Computed values

an extra Cr atom in hydrogenated amorphous silicon carbonitride (SiCN:H) with 39% H, charge 0, mean over cells; r2SCAN (remark: the glass is a bond-switching model); Bader charge of Cr at the start of migration 1.03 e; total magnetic moment in the initial state of migration 4 Bohr magnetons; shortest interatomic distance to Cr in the initial state of migration 1.90 Å; lattice strain energy of the amorphous network before the migration jump 3.75 eV
PtAl2 (platinum dialuminide) [Fm-3m, no. 225], vacancy-mediated chromium diffusion, on Al's site, paired with a vacancy of Al; r2SCAN; Bader charge on Cr at the saddle point 0.85 e; transition-state chromium magnetic moment 3.45 Bohr magnetons; V_rel (saddle point) -2.1 Å3; minimum Cr-Pt distance at the transition state 2.58 Å; minimum Cr-Al distance at the transition state 2.86 Å